Calculated properties

crystal & symmetry & method & σ$_{abs}$/V for a small spherical nanoparticle in water at λ = 400–700 nm [μm²/μm³] & σ$_{abs}$/V for a small spherical nanoparticle in water at λ = 700–1350 nm [μm²/μm³] \\
\hline
orthorhombic Nb$_2$Ru$_2$In & Cmcm, no. 63 & r2SCAN meta-GGA & 7.9 & 2.9 \\